DFT results

When the (11-20) surface of IrRh2Pt [R-3m] (4.1 Å film) is calculated with SevenNet-0 (machine-learned potential), the γ_surf is 2.11 J m⁻².
We ran HSE12s on the (11-20) face of Ag4CuIn3 [P3m1] (7.7 Å film) (remark: doubtful: it includes the strain energy of another functional's geometry) and found that its γ_surf is 0.55 J m⁻².
We ran MACE-MPA-0 (machine-learned potential) on the (010) face of LuYO4 [Cm] (3.6 Å film) and found that its γ_surf is 1.19 J m⁻².
When the (001) surface of K2NiF4 [I4/mmm] (13.0 Å film) is calculated with PET-OMat-S (machine-learned potential) (remark: not the ground state), the γ_surf is 0.19 J m⁻².
When the (110) face of VAgAl2 [P4/mmm] (5.8 Å film) is calculated with r2SCAN meta-GGA (remark: doubtful), the γ_surf is 1.48 J m⁻².
We ran HSE06 hybrid DFT on the (11-20) face of Pt2Cu3Al2 [R3m] (4.1 Å film) (remark: doubtful: it includes the strain energy of another functional's geometry) and found that its γ_surf is 1.58 J m⁻².
When the (110) surface of Ti5Se4 [I4/m] (20.3 Å film) is calculated with HSE06 hybrid DFT (remark: doubtful: it includes the strain energy of another functional's geometry), the γ_surf is 0.54 J m⁻².
When the (10-10) surface of Hf3Zr3GaSb2 [P-62m] (19.5 Å film) is calculated with HSE06 hybrid DFT (remark: doubtful: it includes the strain energy of another functional's geometry), the γ_surf is 1.83 J m⁻².
When the (10-10) surface of RbTlI2 [R-3m] (7.2 Å film) is calculated with SevenNet-l3i5 (machine-learned potential), the γ_surf is 0.12 J m⁻².
When the (010) face of IrGeP [Pmn21] (10.8 Å film) is calculated with GAM, the γ_surf is 1.59 J m⁻².
When the (101) face of Rh5AgIn4 [P4/mmm] (12.5 Å film) is calculated with HSE06 hybrid DFT (remark: doubtful: it includes the strain energy of another functional's geometry), the γ_surf is 1.87 J m⁻².
We ran PET-OMat-S (machine-learned potential) on the (100) face of AgHg2AlSe4 [I-42m] (12.0 Å film) and found that its γ_surf is 0.22 J m⁻².
We ran r2SCAN meta-GGA on the (010) face of LiC2HO2 [P-1] (4.7 Å film) and found that its γ_surf is 0.32 J m⁻².
We ran DFT (PBEsol) on the (100) face of TbIr2Ge2 [P4/nmm] (6.3 Å film) and found that its γ_surf is 1.59 J m⁻².
We ran r2SCAN meta-GGA on the (100) surface of MgCd2S2Se [Imm2] (4.1 Å film) and found that its γ_surf is 0.42 J m⁻².
We ran r2SCAN meta-GGA on the (100) face of MnFeAl [P4/nmm] (4.2 Å film) and found that its γ_surf is 1.96 J m⁻².
When the (001) surface of Fe2PdNi6 [C2/m] (21.4 Å film) is calculated with DFT (PBEsol), the γ_surf is 2.94 J m⁻².
We ran PET-MAD-S 1.6 (machine-learned potential) on the (001) face of HfS2 [Fd-3m] (12.8 Å film) and found that its γ_surf is 0.64 J m⁻².
When the (001) face of YFeAl4 [Pmma] (20.0 Å film) is calculated with PET-OMat-S (machine-learned potential), the γ_surf is 1.14 J m⁻².
We ran r2SCAN meta-GGA on the (001) face of Mg4Co [C2/c] (3.9 Å film) (remark: doubtful: it includes the strain energy of another functional's geometry) and found that its γ_surf is 0.94 J m⁻².
We ran r2SCAN meta-GGA on the (11-20) surface of KAcSeTe [R3m] (7.0 Å film) and found that its γ_surf is 0.63 J m⁻².
When the (110) face of HfMnIr2 [Fm-3m] (8.9 Å film) is calculated with HSE06 hybrid DFT (remark: doubtful: it includes the strain energy of another functional's geometry), the γ_surf is 2.37 J m⁻².
When the (001) face of KMnO4 [Pnma] (7.4 Å film) is calculated with HISS (remark: doubtful: it includes the strain energy of another functional's geometry), the γ_surf is 0.11 J m⁻².
We ran r2SCAN meta-GGA on the (10-10) surface of Sc4Rh2NiGa [R-3m] (5.2 Å film) and found that its γ_surf is 1.62 J m⁻².